Task: estimate the HSE06 result for AgRhPdZn (F-43m).
Answer: volume 15 Å³ per atom

Task: estimate the HSE06 result for Y2PdAg (P4/mmm).
Answer: calculated band gap 0.0 eV

Q: What does HSE06 give for ZnSi3 (P-6m2)?
A: The volume is 15 Å³ per atom.

Q: What does r²SCAN+D4 give for KNa2CaH5 (Immm)?
A: The lowest optical phonon at the zone centre (negative if imaginary) is -109.4 cm⁻¹, the mean electronic relative permittivity is 2.822 and the long-wavelength refractive index (mean over directions) is 1.680.

Q: What does vdW-DF give for rhombohedral ordered Sc₀.₂₅Al₀.₇₅N (R3m, #160)?
A: The volume is 12 Å³ per atom.

Task: estimate the HISS+SOC result for hexagonal ordered Ta₂Ge₀.₅Si₀.₅N (P6̄m2, #187) (lattice fixed to that of V₄GeSiN₂).
Answer: calculated band gap 0.0 eV

Q: What does PET-MAD-S 1.6 (machine-learned potential) give for Cu2Si (P-62m)?
A: The shear modulus (Hill average) is 37.79 GPa, the Young's modulus (Hill average) is 103.2 GPa, the elastic constant C11 is 222.2 GPa, the elastic constant C12 is 105.6 GPa, the elastic constant C13 is 86.63 GPa and the elastic constant C33 is 170.1 GPa.

Task: estimate the PET-MAD-S 1.6 (machine-learned potential) result for tetragonal strontium copper germanide (SrCuGe) (I4₁md, #109).
Answer: lowest optical phonon at the zone centre (negative if imaginary) 88.05 cm⁻¹

Task: estimate the WC result for B2 MnZn (Pm3̄m, #221) (lattice fixed to that of MnAl).
Answer: calculated band gap 0.0 eV

Task: estimate the r²SCAN result for NbPt2Al (P4/mmm).
Answer: formation energy -0.9 eV per atom

Task: estimate the vdW-DF2 result for cubic Al-Ru-Cu compound Al₂RuCu (Fm3̄m, #225).
Answer: lowest optical phonon at the zone centre (negative if imaginary) 132.8 cm⁻¹

Task: estimate the r²SCAN+D3(BJ) result for tetragonal Na₃BrI₂ (I4/mmm, #139).
Answer: mean electronic relative permittivity 3.021, long-wavelength refractive index (mean over directions) 1.738 and birefringence (extraordinary less ordinary index) -0.007

Task: estimate the r²SCAN+rVV10 result for trigonal Zr₃S₂Se₃Te (P3m1, #156).
Answer: elastic constant C33 36.93 GPa, elastic constant C44 10.52 GPa and Poisson's ratio (Hill average) 0.224

Q: What does PBEsol give for trigonal ordered Cd₀.₈₇₅Hg₀.₁₂₅Se (P3m1, #156) (remark: without LO-TO splitting)?
A: The highest zone-center phonon frequency is 198 cm⁻¹.

Q: What does SCAN give for TaVMoRu (F-43m) (remark: doubtful)?
A: The mean Fermi velocity is 3.406 10⁵ m/s.

Task: estimate the PBEsol result for cubic Nb-Pt-Al compound Nb₆PtAl (Pm3̄, #200).
Answer: lowest optical phonon at the zone centre (negative if imaginary) 75.02 cm⁻¹